SevenNet-0 (machine-learned potential) run on InAlO₃ in No. 148 finished: mean atomic volume = 10.9 Å3/atom